| Compound | Symmetry | System | Method | Remark | Result | expt. |
|---|---|---|---|---|---|---|
| Ta-Ir-Rh compound TaIrRh | P63/mmc | - | rev-vdW-DF2 | - | average DOS within approximately ±0.4 eV of the Fermi level 0.652 states/eV per atom | - |
| I2Mg2Se | - | selenium-site sulfur (S_{Se}) in a sheet, 1 in 7 | HSE06 hybrid DFT | - | lattice parameter a 4.011 angstrom; distance between the outermost atomic planes 6.511 angstrom; mean dopant–neighbour distance over the 6 closest atoms 2.715 angstrom; ΔA_atom/A_atom -0.600 % | - |
| RuCo3Si8 (ruthenium cobalt silicide) | Fmmm | cobalt-site nickel (Ni_{Co}) (site 2 of 2), 1 in 6 | r2SCAN meta-GGA | - | average DOS within approximately ±0.4 eV of the Fermi level 0.368 states/eV per atom | - |
| InSnI3 (indium tin iodide) | R-3 | - | MACE-MPA-0 (machine-learned potential) | - | GH 2.58 GPa; E_Hill 7.09 GPa; elastic stiffness constant C11 11.07 GPa; elastic stiffness constant C12 7.72 GPa; elastic stiffness constant C13 8.75 GPa; elastic stiffness constant C33 14.68 GPa | - |
| Mo3S3Se5W | Pm | selenium-site tellurium (Te_{Se}) (site 4 of 5), 1 in 10 | evGW@r2SCAN | - | calculated maximum gap around the Fermi energy 1.315 eV; calculated electronic gap between occupied and empty levels 1.315 eV | - |
| HfZrTiN2 (hafnium zirconium titanium nitride) | Cm | - | DFT-LDA | doubtful: it includes the strain energy of another functional's geometry | excess enthalpy over a mechanical mixture of C2/m Zr2TiN2 and C2/m Hf2TiN2 0.600 meV/atom | - |
| Mg2Pd5Al | Pbam | (100) surface, 5.4 Å film | HISS | - | electron work function 3.9 eV | - |
| Nb5SiAs2 | I4/mcm | (100) surface, 10.0 Å film | r2SCAN+SOC | doubtful: it includes the strain energy of another functional's geometry | surface formation energy 1.9 J/m² | - |
| HfMo23Ge8 | I-4m2 | - | HSE12 | - | average DOS within approximately ±0.4 eV of the Fermi level 0.372 states/eV per atom | - |
| Cs2NaErCl6 | Fm-3m | La substituting for Er, 1 in 4 | SOGGA | doubtful: the cells may be in different spin or electronic states, so their differences needn't come from the stated change | average DOS within approximately ±0.4 eV of the Fermi level 0.321 states/eV per atom | - |
| Ni-Au-Cu compound NiAu4Cu5 | P4/mmm | (101)-oriented surface, 11.0 Å film | BEEF-vdW | doubtful: it includes the strain energy of another functional's geometry | surface formation energy 1.2 J/m² | - |
| high-pressure clinoenstatite (MgO3Si) | - | - | r2SCAN meta-GGA | - | calculated maximum gap around the Fermi energy 5.569 eV; calculated electronic gap between occupied and empty levels 5.569 eV | MgO3Si (enstatite, Pbca): band gap = 8.8 eV (300 K, normal-incidence specular reflectance) |
| InGa3Al4P8 | R3m | Ge substituting for Al (site 2 of 4), 1 in 12 | DFT (PBEsol) | doubtful | total spin magnetic moment of the cell 0.250 Bohr magnetons; highest spin magnetic moment among all atomic sites 0.037 Bohr magnetons | - |
| AgGeInS4 | I-4 | indium-site lead (Pb_{In}), 1 in 5 | HSE06 hybrid DFT | - | calculated maximum gap around the Fermi energy 1.192 eV; calculated electronic gap between occupied and empty levels 0.512 eV; total spin magnetic moment of the cell 1 Bohr magnetons; highest spin magnetic moment among all atomic sites 0.147 Bohr magnetons | - |
| Hf3S4Se4Ta | Cm | neutral selenium vacancy (V_{Se}) (site 4 of 4), 24-atom cell | HSE06+D3(BJ) | - | average DOS within approximately ±0.4 eV of the Fermi level 0.295 states/eV per atom | - |
| CaAu2GaAl | P4/nmm | neutral Au vacancy (4-fold site), 30-atom cell | r2SCAN meta-GGA | - | average DOS within approximately ±0.4 eV of the Fermi level 0.414 states/eV per atom | - |